At the r²SCAN level, tetragonal Fr2NaGaCl5F (space group I4mm) shows an electron effective mass of 0.48 m0. According to GGA-PBEsol, orthorhombic RbTlInNbTe4 (space group I222) has a polycrystalline transverse sound velocity of 0.957 km/s and a θD^el of 97.47 K. According to G0W0+BSE, cubic TiGeO4 (space group F-43m) has a lowest direct exciton binding energy of 2.152 eV, an optical gap (lowest bright exciton) of 5.261 eV and a refractive index n at 589 nm with electron-hole interaction of 1.646. At the GGA-PBEsol level, tetragonal magnesium germanium nitride (MgGeN2) (space group I-42d) shows a minimum optical phonon frequency ω_min at the Γ point (imaginary modes negative) of 249.5 cm^-1, an average electronic part of the relative permittivity of 5.098, an average κL at room temperature of 59.81 W/m·K, a κL (⊥ c, 300 K) of 58.91 W/m·K, a c-axis lattice thermal conductivity at room temperature of 61.62 W/m·K and an isotopically pure lattice thermal conductivity κ_pure at room temperature, averaged over x, y and z of 66.28 W/m·K. According to r2SCAN+D3(BJ), trigonal Ag3Al2GaS6 (space group P31m) (remark: doubtful) has a hole effective mass (harmonic mean over directions) of 0.669 m0. According to GGA-PBEsol, ZnIn2GeN4 (space group I-42m) has a minimum optical phonon frequency ω_min at the Γ point (imaginary modes negative) of 136.6 cm^-1, an average κL at room temperature of 39.93 W/m·K, a κL (⊥ c, 300 K) of 39.95 W/m·K and an isotopically pure lattice thermal conductivity κ_pure at room temperature, averaged over x, y and z of 41.38 W/m·K. According to r²SCAN, rhombohedral ordered In0.4Ga0.2Al0.4Sb (space group R3m) (pressurized to 2 GPa) (remark: without LO-TO splitting) has a highest phonon wavenumber at q = 0 (without LO–TO splitting) of 334 cm^-1. According to PET-MAD-S 1.6 (machine-learned potential), hexagonal NaAgSe (space group P63/mmc) has a minimum optical phonon frequency ω_min at the Γ point (imaginary modes negative) of -32.89 cm^-1. According to PET-MAD-S 1.6 (machine-learned potential), rhombohedral LiPbSeI (space group R3m) (remark: without LO-TO splitting) has a highest phonon wavenumber at q = 0 (without LO–TO splitting) of 221 cm^-1. According to HSE, rhombohedral B4PSb3 (space group R3m) has a volume per atom of 16.3 Å³/atom. At the rSCAN level, tetragonal ordered Zr0.5Ti0.5GeSb (space group P4mm) shows an E_f of -0.55 eV/atom. At the HSE level, ScZrGe4 (space group F-43m) shows an E_f of -0.03 eV/atom. According to PET-OMat-S (machine-learned potential), Al2BP2As (space group I-4m2) has a c44 of 59.36 GPa, a Poisson's ratio νH in the Hill approximation of 0.262, an empirically predicted hardness HV of 7.937 GPa, a longitudinal wave velocity of the polycrystalline aggregate of 7.317 km/s, a polycrystalline transverse sound velocity of 4.157 km/s and a θD^el of 521.7 K. According to r²SCAN, tetragonal Mg2AgPtSb2 (space group P-4m2) has a longitudinal wave velocity of the polycrystalline aggregate of 4.136 km/s, a polycrystalline transverse sound velocity of 2.213 km/s and a θD^el of 263.5 K. At the PET-OMAD-S (machine-learned potential) level, Ga2Al2B3Sb7 (space group I-4m2) shows a volume per atom of 23.7 Å³/atom. According to r²SCAN, triclinic SrAg2SiS3Se (space group P1) has an electron effective mass of 0.27 m0. At the r²SCAN level, hexagonal MoRuGe (space group P-6m2) shows a crystallographic density Dx of 10.30 g/cc, a nearest-neighbor distance averaged over all atoms of 2.563 Å, a lattice constant a of 4.229 Å, a cell parameter along the c axis of 2.806 Å and a mean distance d_avg of the 14 nearest atoms from the Mo site of 2.815 Å. According to PET-MAD-S 1.6 (machine-learned potential), orthorhombic ordered Zn0.25Mg0.75Se0.25S0.75 (space group Pmm2) has an E_f of -1.46 eV/atom. At the HSE level, HfTi3Ge2 (space group Fmm2) shows a volume per atom of 16.9 Å³/atom. According to GGA-PBEsol, Mg2CuInS4 (space group I-42m) (remark: doubtful) has a static k value of 8.8. At the MACE-MPA-0 (machine-learned potential) level, orthorhombic ordered Ba0.5Sr0.5Cd2ZnAg (space group Amm2) shows an E_f of -0.25 eV/atom. According to HSE, monoclinic MoTlOCl4 (space group C2) has a highest spin magnetic moment among all atomic sites of 0.486 Bohr magnetons. At the GGA-PBEsol level, HfTi3C4 (space group Cmmm) (on the lattice of NbTi3C4) shows a dimensionless electron–phonon coupling λel-ph of 0.193 and an electron mean free path (EMFP) at room temperature of 22.28 nm. At the GGA-PBEsol level, tetragonal RuPt2Cd (space group P4/mmm) shows a minimum optical phonon frequency ω_min at the Γ point (imaginary modes negative) of 80.12 cm^-1, an e-ph resistivity at room temperature (I ∥ ab) of 13.48 μΩ cm, a phonon contribution to the c-axis resistivity at room temperature of 36.14 μΩ cm, a dimensionless electron–phonon coupling λel-ph of 0.331 and an electron mean free path (EMFP) at room temperature of 6.942 nm.